Simulation summary

PBEsol gives Sb 6-mer on clean Si(100) reconstructed p(2×2) with buckled dimers (before reaction with the surface) (remark: the same calculation in r2SCAN+rVV10 missed its lab check) an energy of the heaped or upright form less the flat-lying form of 0.64 eV.

PBEsol predicts that 3-atom Nb cluster on a free-standing MoS2 monolayer with 1/16 of the top-layer S atoms removed (before reaction with the surface) (remark: the same calculation in r2SCAN+rVV10 missed its lab check; rests on an intact structure that is metastable against reacting with the surface; the flat form isn't level) has an energy of the heaped or upright form less the flat-lying form of 0.63 eV.